First-principles data

GaAlBaSe<sub>4</sub> [Ama2, No. 40]
functional: r²SCAN
G<sub>Hill</sub>: 17.41 GPa
E<sub>Hill</sub>: 43.74 GPa
alloy formation enthalpy from the Cccm parent compounds BaGa<sub>2</sub>Se<sub>4</sub> and BaAl<sub>2</sub>Se<sub>4</sub>: 1.673 meV/atom
ν<sub>VRH</sub>: 0.256
polycrystalline longitudinal sound velocity: 3.455 km s⁻¹
transverse acoustic velocity v<sub>T</sub> in polycrystalline form: 1.979 km s⁻¹

ordered SnSe<sub>0.25</sub>Te<sub>0.75</sub> [P2/c, No. 13]
functional: HSE
calculated ε(lowest unoccupied) − ε(highest occupied): 0.018 eV